We ran DFT-HSE06 on monoclinic Zn2HgMgS4 in Cm and found that its a is 6.857 Å, its lattice parameter b is 3.959 Å, its unit cell dimension c is 13.20 Å, its calculated density is 4.553 g cm⁻³, its average nearest-neighbor distance is 2.395 Å and its average bond length from Zn to its 4 closest atoms is 2.386 Å.
We ran DFT-PBEsol on Zn on the Ga site (site 2 of 3) in monoclinic AlGa3In2P6 in Pm (site fraction 1/6) and found that its computed max. energy gap near E_F is 1.188 eV and its computed energy gap between occupied and unoccupied states is 0.000 eV.